Computed values

tetragonal TlLiSe2 (110) [#122], d_slab = 10.5 Å; DFT-PBEsol; electron affinity 4.73 eV